shandite-type Ni3Sn2S2 (space group R-3m), r2SCAN structure by LAK + Boltzmann transport with a constant relaxation time (remark: the same calculation in r2SCAN missed its lab check on Hall coefficients for a constant mean free path) → 295 K ordinary Hall coeff. (low field, B along a, − for electrons, + for holes) -6.84 ×10⁻¹⁰ m³/C, ordinary Hall coefficient R0 in the low-field limit (T = 295 K, H ∥ c, negative for electrons) -10.4 ×10⁻¹⁰ m³/C, ordinary Hall coefficient R0 in the weak-field limit at 295 K, averaged over directions (negative for electron-like carriers) -8.03 ×10⁻¹⁰ m³/C
A15 triniobium aluminide, at the r2SCAN equilibrium geometry by PBEsol + Boltzmann transport with a constant mean free path (remark: the same calculation in r2SCAN missed its lab check; the lattice has imaginary phonons at 295 K in one or more functionals) → ordinary low-field Hall coefficient RH at 295 K (negative for electrons) -1.74 ×10⁻¹⁰ m³/C
BaGe₃ (space group P6₃/mmc, no. 194), at the r2SCAN equilibrium geometry by r²SCAN + Boltzmann transport with a constant mean free path (remark: this method missed its lab check; so anisotropic that a polycrystal's value can lie far from the mean) → 295 K ordinary Hall coeff. (low field, B along a, − for electrons, + for holes) -2.26 ×10⁻¹⁰ m³/C, ordinary Hall coefficient R0 in the low-field limit (T = 295 K, H ∥ c, negative for electrons) -26.6 ×10⁻¹⁰ m³/C, ordinary Hall coefficient R0 in the weak-field limit at 295 K, averaged over directions (negative for electron-like carriers) -10.4 ×10⁻¹⁰ m³/C
Lu₃Ru (space group Pnma, no. 62), structure optimized with r2SCAN, axes chosen so that b > a > c by PBEsol + Boltzmann transport with a constant mean free path (remark: the same calculation in r2SCAN missed its lab check) → 295 K ordinary Hall coeff. (low field, B along a, − for electrons, + for holes) -8.47 ×10⁻¹⁰ m³/C, ordinary Hall coefficient for B ∥ b and ωcτ ≪ 1 at 295 K (RH < 0 for electrons) -10.7 ×10⁻¹⁰ m³/C, ordinary Hall coefficient R0 in the low-field limit (T = 295 K, H ∥ c, negative for electrons) -0.240 ×10⁻¹⁰ m³/C, ordinary Hall coefficient R0 in the weak-field limit at 295 K, averaged over directions (negative for electron-like carriers) -6.46 ×10⁻¹⁰ m³/C
Ca3Al2Ge2 (space group Immm), r2SCAN structure, axes a < b < c by r²SCAN + SOC + Boltzmann transport with a constant relaxation time (remark: the same calculation in r2SCAN missed its lab check on Hall coefficients for a constant mean free path; a component's sign depends on the scattering that is assumed; so anisotropic that a polycrystal's value can lie far from the mean) → 295 K ordinary Hall coeff. (low field, B along a, − for electrons, + for holes) 3.14 ×10⁻¹⁰ m³/C, ordinary Hall coefficient for B ∥ b and ωcτ ≪ 1 at 295 K (RH < 0 for electrons) -0.924 ×10⁻¹⁰ m³/C, ordinary Hall coefficient R0 in the low-field limit (T = 295 K, H ∥ c, negative for electrons) 4.67 ×10⁻¹⁰ m³/C, ordinary Hall coefficient R0 in the weak-field limit at 295 K, averaged over directions (negative for electron-like carriers) 2.29 ×10⁻¹⁰ m³/C
Lu5Ir3 (space group P63/mcm), r2SCAN structure by LAK + Boltzmann transport with a constant mean free path (remark: the same calculation in r2SCAN missed its lab check; the mean Hall coefficient's sign depends on the scattering that is assumed; may not be converged) → 295 K ordinary Hall coeff. (low field, B along a, − for electrons, + for holes) -8.53 ×10⁻¹⁰ m³/C, ordinary Hall coefficient R0 in the low-field limit (T = 295 K, H ∥ c, negative for electrons) 1.81 ×10⁻¹⁰ m³/C, ordinary Hall coefficient R0 in the weak-field limit at 295 K, averaged over directions (negative for electron-like carriers) -5.08 ×10⁻¹⁰ m³/C
digenite (Cu₉S₅), at the r2SCAN equilibrium geometry by LAK + Boltzmann transport with a constant mean free path (remark: the same calculation in r2SCAN missed its lab check; so anisotropic that a polycrystal's value can lie far from the mean) → 295 K ordinary Hall coeff. (low field, B along a, − for electrons, + for holes) 12.0 ×10⁻¹⁰ m³/C, ordinary Hall coefficient R0 in the low-field limit (T = 295 K, H ∥ c, negative for electrons) 13.8 ×10⁻¹⁰ m³/C, ordinary Hall coefficient R0 in the weak-field limit at 295 K, averaged over directions (negative for electron-like carriers) 12.6 ×10⁻¹⁰ m³/C
Nb₄N₅ (space group I4/m, no. 87), at the r2SCAN equilibrium geometry by LAK + Boltzmann transport with a constant relaxation time (remark: the same calculation in r2SCAN missed its lab check on Hall coefficients for a constant mean free path; so anisotropic that a polycrystal's value can lie far from the mean) → 295 K ordinary Hall coeff. (low field, B along a, − for electrons, + for holes) -1.35 ×10⁻¹⁰ m³/C, ordinary Hall coefficient R0 in the low-field limit (T = 295 K, H ∥ c, negative for electrons) -6.80 ×10⁻¹⁰ m³/C, ordinary Hall coefficient R0 in the weak-field limit at 295 K, averaged over directions (negative for electron-like carriers) -3.16 ×10⁻¹⁰ m³/C
NbPt₃ (space group Pmmn, no. 59), r2SCAN-relaxed structure, a < c < b by PBEsol + Boltzmann transport with a constant mean free path (remark: the same calculation in r2SCAN missed its lab check; so anisotropic that a polycrystal's value can lie far from the mean) → 295 K ordinary Hall coeff. (low field, B along a, − for electrons, + for holes) 1.93 ×10⁻¹⁰ m³/C, ordinary Hall coefficient for B ∥ b and ωcτ ≪ 1 at 295 K (RH < 0 for electrons) 5.07 ×10⁻¹⁰ m³/C, ordinary Hall coefficient R0 in the low-field limit (T = 295 K, H ∥ c, negative for electrons) 2.06 ×10⁻¹⁰ m³/C, ordinary Hall coefficient R0 in the weak-field limit at 295 K, averaged over directions (negative for electron-like carriers) 3.02 ×10⁻¹⁰ m³/C
MoP (space group P-6m2) by RPBE + Boltzmann transport with electron-phonon scattering (remark: the same calculation in r2SCAN missed its lab check on Hall coefficients for a constant mean free path) → 295 K ordinary Hall coeff. (low field, B along a, − for electrons, + for holes) 1.05 ×10⁻¹⁰ m³/C, ordinary Hall coefficient R0 in the low-field limit (T = 295 K, H ∥ c, negative for electrons) -3.66 ×10⁻¹⁰ m³/C, ordinary Hall coefficient R0 in the weak-field limit at 295 K, averaged over directions (negative for electron-like carriers) -0.521 ×10⁻¹⁰ m³/C, Hall mobility μH limited by electron-phonon scattering (T = 295 K, from orientationally averaged quantities) 4.6 cm² V⁻¹ s⁻¹
Ba₃Al₅ (space group P6₃/mmc, no. 194), at the r2SCAN equilibrium geometry by r²SCAN + SOC + Boltzmann transport with a constant relaxation time (remark: the same calculation in r2SCAN missed its lab check on Hall coefficients for a constant mean free path; the mean Hall coefficient's sign depends on the scattering that is assumed) → 295 K ordinary Hall coeff. (low field, B along a, − for electrons, + for holes) 1.97 ×10⁻¹⁰ m³/C, ordinary Hall coefficient R0 in the low-field limit (T = 295 K, H ∥ c, negative for electrons) -12.5 ×10⁻¹⁰ m³/C, ordinary Hall coefficient R0 in the weak-field limit at 295 K, averaged over directions (negative for electron-like carriers) -2.85 ×10⁻¹⁰ m³/C
HfCd (space group P4/nmm, no. 129), at the r2SCAN equilibrium geometry by LAK + Boltzmann transport with a constant mean free path (remark: the same calculation in r2SCAN missed its lab check; a component's sign depends on the scattering that is assumed) → 295 K ordinary Hall coeff. (low field, B along a, − for electrons, + for holes) 5.84 ×10⁻¹⁰ m³/C, ordinary Hall coefficient R0 in the low-field limit (T = 295 K, H ∥ c, negative for electrons) -2.00 ×10⁻¹⁰ m³/C, ordinary Hall coefficient R0 in the weak-field limit at 295 K, averaged over directions (negative for electron-like carriers) 3.23 ×10⁻¹⁰ m³/C
SrPtAs (space group P6₃/mmc, no. 194), at the r2SCAN equilibrium geometry by r²SCAN + SOC + Boltzmann transport with a constant relaxation time (remark: the same calculation in r2SCAN missed its lab check on Hall coefficients for a constant mean free path; so anisotropic that a polycrystal's value can lie far from the mean) → 295 K ordinary Hall coeff. (low field, B along a, − for electrons, + for holes) 3.08 ×10⁻¹⁰ m³/C, ordinary Hall coefficient R0 in the low-field limit (T = 295 K, H ∥ c, negative for electrons) 5.33 ×10⁻¹⁰ m³/C, ordinary Hall coefficient R0 in the weak-field limit at 295 K, averaged over directions (negative for electron-like carriers) 3.83 ×10⁻¹⁰ m³/C
BaGa4 (space group I4/mmm), r2SCAN structure by HSE06 + Boltzmann transport with a constant relaxation time (remark: the same calculation in r2SCAN missed its lab check on Hall coefficients for a constant mean free path; the mean Hall coefficient's sign depends on the scattering that is assumed) → 295 K ordinary Hall coeff. (low field, B along a, − for electrons, + for holes) 2.91 ×10⁻¹⁰ m³/C, ordinary Hall coefficient R0 in the low-field limit (T = 295 K, H ∥ c, negative for electrons) -0.344 ×10⁻¹⁰ m³/C, ordinary Hall coefficient R0 in the weak-field limit at 295 K, averaged over directions (negative for electron-like carriers) 1.83 ×10⁻¹⁰ m³/C
Zr₃Al₄C₆ (space group R3̄m, no. 166), at the r2SCAN equilibrium geometry by LAK + Boltzmann transport with a constant mean free path (remark: the same calculation in r2SCAN missed its lab check; a component's sign depends on the scattering that is assumed; may not be converged; so anisotropic that a polycrystal's value can lie far from the mean) → 295 K ordinary Hall coeff. (low field, B along a, − for electrons, + for holes) 15.1 ×10⁻¹⁰ m³/C, ordinary Hall coefficient R0 in the low-field limit (T = 295 K, H ∥ c, negative for electrons) 1.45 ×10⁻¹⁰ m³/C, ordinary Hall coefficient R0 in the weak-field limit at 295 K, averaged over directions (negative for electron-like carriers) 10.5 ×10⁻¹⁰ m³/C
LaAuCd (space group P6̄2m, no. 189), at the r2SCAN equilibrium geometry by LAK + Boltzmann transport with a constant relaxation time (remark: the same calculation in r2SCAN missed its lab check on Hall coefficients for a constant mean free path; a component's sign depends on the scattering that is assumed) → 295 K ordinary Hall coeff. (low field, B along a, − for electrons, + for holes) 1.15 ×10⁻¹⁰ m³/C, ordinary Hall coefficient R0 in the low-field limit (T = 295 K, H ∥ c, negative for electrons) 7.76 ×10⁻¹⁰ m³/C, ordinary Hall coefficient R0 in the weak-field limit at 295 K, averaged over directions (negative for electron-like carriers) 3.35 ×10⁻¹⁰ m³/C
RhGe₄ (space group P3₁21, no. 152), at the r2SCAN equilibrium geometry by r²SCAN + SOC + Boltzmann transport with a constant mean free path (remark: the same calculation in r2SCAN missed its lab check; so anisotropic that a polycrystal's value can lie far from the mean) → 295 K ordinary Hall coeff. (low field, B along a, − for electrons, + for holes) 6.92 ×10⁻¹⁰ m³/C, ordinary Hall coefficient R0 in the low-field limit (T = 295 K, H ∥ c, negative for electrons) 22.3 ×10⁻¹⁰ m³/C, ordinary Hall coefficient R0 in the weak-field limit at 295 K, averaged over directions (negative for electron-like carriers) 12.1 ×10⁻¹⁰ m³/C
NbNiGe (space group Pnma), r2SCAN structure, axes b < a < c by r²SCAN + SOC + Boltzmann transport with a constant mean free path (remark: the same calculation in r2SCAN missed its lab check; so anisotropic that a polycrystal's value can lie far from the mean) → 295 K ordinary Hall coeff. (low field, B along a, − for electrons, + for holes) 0.065 ×10⁻¹⁰ m³/C, ordinary Hall coefficient for B ∥ b and ωcτ ≪ 1 at 295 K (RH < 0 for electrons) 1.47 ×10⁻¹⁰ m³/C, ordinary Hall coefficient R0 in the low-field limit (T = 295 K, H ∥ c, negative for electrons) -2.22 ×10⁻¹⁰ m³/C, ordinary Hall coefficient R0 in the weak-field limit at 295 K, averaged over directions (negative for electron-like carriers) -0.228 ×10⁻¹⁰ m³/C
La₅Pb₃As (space group P6₃/mcm, no. 193), at the r2SCAN equilibrium geometry by PBEsol + Boltzmann transport with a constant relaxation time (remark: the same calculation in r2SCAN missed its lab check on Hall coefficients for a constant mean free path; its Fermi surface is small, so slight doping could change this greatly; the mean Hall coefficient's sign depends on the scattering that is assumed) → 295 K ordinary Hall coeff. (low field, B along a, − for electrons, + for holes) 46.2 ×10⁻¹⁰ m³/C, ordinary Hall coefficient R0 in the low-field limit (T = 295 K, H ∥ c, negative for electrons) -284 ×10⁻¹⁰ m³/C, ordinary Hall coefficient R0 in the weak-field limit at 295 K, averaged over directions (negative for electron-like carriers) -63.8 ×10⁻¹⁰ m³/C
D019 MoRh3 (space group P63/mmc), r2SCAN structure by r²SCAN + SOC + Boltzmann transport with a constant relaxation time (remark: the same calculation in r2SCAN missed its lab check on Hall coefficients for a constant mean free path) → 295 K ordinary Hall coeff. (low field, B along a, − for electrons, + for holes) 3.05 ×10⁻¹⁰ m³/C, ordinary Hall coefficient R0 in the low-field limit (T = 295 K, H ∥ c, negative for electrons) 6.71 ×10⁻¹⁰ m³/C, ordinary Hall coefficient R0 in the weak-field limit at 295 K, averaged over directions (negative for electron-like carriers) 4.27 ×10⁻¹⁰ m³/C
AgAuZn2 (space group Fm-3m), r2SCAN structure by r²SCAN + SOC + Boltzmann transport with a constant relaxation time (remark: the same calculation in r2SCAN missed its lab check on Hall coefficients for a constant mean free path) → ordinary low-field Hall coefficient RH at 295 K (negative for electrons) 0.418 ×10⁻¹⁰ m³/C
Heusler Cu₂HfAl (space group Fm3̄m, no. 225), at the r2SCAN equilibrium geometry by LAK + Boltzmann transport with a constant mean free path (remark: the same calculation in r2SCAN missed its lab check) → ordinary low-field Hall coefficient RH at 295 K (negative for electrons) -2.17 ×10⁻¹⁰ m³/C
Li2RhAl (space group F-43m), r2SCAN structure by LAK + Boltzmann transport with a constant mean free path (remark: the same calculation in r2SCAN missed its lab check; the mean Hall coefficient's sign depends on the scattering that is assumed) → ordinary low-field Hall coefficient RH at 295 K (negative for electrons) -0.210 ×10⁻¹⁰ m³/C
Zr₂Ni₃Si₄ (space group Cmce, no. 64), r2SCAN-relaxed structure, a < c < b by PBEsol + Boltzmann transport with a constant relaxation time (remark: the same calculation in r2SCAN missed its lab check on Hall coefficients for a constant mean free path; a component's sign depends on the scattering that is assumed; so anisotropic that a polycrystal's value can lie far from the mean) → 295 K ordinary Hall coeff. (low field, B along a, − for electrons, + for holes) 14.6 ×10⁻¹⁰ m³/C, ordinary Hall coefficient for B ∥ b and ωcτ ≪ 1 at 295 K (RH < 0 for electrons) 3.07 ×10⁻¹⁰ m³/C, ordinary Hall coefficient R0 in the low-field limit (T = 295 K, H ∥ c, negative for electrons) 0.941 ×10⁻¹⁰ m³/C, ordinary Hall coefficient R0 in the weak-field limit at 295 K, averaged over directions (negative for electron-like carriers) 6.21 ×10⁻¹⁰ m³/C
Zr5AlSb3 (space group P63/mcm), r2SCAN structure by HSE06 + Boltzmann transport with a constant relaxation time (remark: the same calculation in r2SCAN missed its lab check on Hall coefficients for a constant mean free path) → 295 K ordinary Hall coeff. (low field, B along a, − for electrons, + for holes) 3.04 ×10⁻¹⁰ m³/C, ordinary Hall coefficient R0 in the low-field limit (T = 295 K, H ∥ c, negative for electrons) -11.2 ×10⁻¹⁰ m³/C, ordinary Hall coefficient R0 in the weak-field limit at 295 K, averaged over directions (negative for electron-like carriers) -1.71 ×10⁻¹⁰ m³/C
cubic Laves phase LaPt₂, at the r2SCAN equilibrium geometry by LAK + Boltzmann transport with a constant mean free path (remark: the same calculation in r2SCAN missed its lab check) → ordinary low-field Hall coefficient RH at 295 K (negative for electrons) 16.6 ×10⁻¹⁰ m³/C
Ta₅Ni₄P₄ (space group I4/m, no. 87), at the r2SCAN equilibrium geometry by r²SCAN + SOC + Boltzmann transport with a constant relaxation time (remark: the same calculation in r2SCAN missed its lab check on Hall coefficients for a constant mean free path) → 295 K ordinary Hall coeff. (low field, B along a, − for electrons, + for holes) 1.85 ×10⁻¹⁰ m³/C, ordinary Hall coefficient R0 in the low-field limit (T = 295 K, H ∥ c, negative for electrons) -1.20 ×10⁻¹⁰ m³/C, ordinary Hall coefficient R0 in the weak-field limit at 295 K, averaged over directions (negative for electron-like carriers) 0.831 ×10⁻¹⁰ m³/C
A15 Zr₃Au (space group Pm3̄n, no. 223), at the r2SCAN equilibrium geometry by PBEsol + Boltzmann transport with a constant mean free path (remark: the same calculation in r2SCAN missed its lab check; the mean Hall coefficient's sign depends on the scattering that is assumed) → ordinary low-field Hall coefficient RH at 295 K (negative for electrons) 0.767 ×10⁻¹⁰ m³/C
BaPt₂Cd₄ (space group P4₂/mnm, no. 136), at the r2SCAN equilibrium geometry by HSE06 + Boltzmann transport with a constant relaxation time (remark: the same calculation in r2SCAN missed its lab check on Hall coefficients for a constant mean free path) → 295 K ordinary Hall coeff. (low field, B along a, − for electrons, + for holes) 1.67 ×10⁻¹⁰ m³/C, ordinary Hall coefficient R0 in the low-field limit (T = 295 K, H ∥ c, negative for electrons) 4.04 ×10⁻¹⁰ m³/C, ordinary Hall coefficient R0 in the weak-field limit at 295 K, averaged over directions (negative for electron-like carriers) 2.46 ×10⁻¹⁰ m³/C
B2 TiOs (space group Pm3̄m, no. 221) by PBEsol + Boltzmann transport with electron-phonon scattering (remark: the same calculation in r2SCAN missed its lab check on Hall coefficients for a constant mean free path) → ordinary low-field Hall coefficient RH at 295 K (negative for electrons) 10.2 ×10⁻¹⁰ m³/C, lattice-scattering-limited Hall mobility at 295 K 270 cm² V⁻¹ s⁻¹
NaCl-type yttrium phosphide, at the r2SCAN equilibrium geometry by r²SCAN + SOC + Boltzmann transport with a constant mean free path (remark: the same calculation in r2SCAN missed its lab check) → ordinary low-field Hall coefficient RH at 295 K (negative for electrons) -18.2 ×10⁻¹⁰ m³/C
Rh₂Sb (space group Pnma, no. 62), at the r2SCAN equilibrium geometry, lattice constants ordered b < a < c by HSE06 + Boltzmann transport with a constant relaxation time (remark: the same calculation in r2SCAN missed its lab check on Hall coefficients for a constant mean free path) → 295 K ordinary Hall coeff. (low field, B along a, − for electrons, + for holes) -0.492 ×10⁻¹⁰ m³/C, ordinary Hall coefficient for B ∥ b and ωcτ ≪ 1 at 295 K (RH < 0 for electrons) 9.22 ×10⁻¹⁰ m³/C, ordinary Hall coefficient R0 in the low-field limit (T = 295 K, H ∥ c, negative for electrons) 3.42 ×10⁻¹⁰ m³/C, ordinary Hall coefficient R0 in the weak-field limit at 295 K, averaged over directions (negative for electron-like carriers) 4.05 ×10⁻¹⁰ m³/C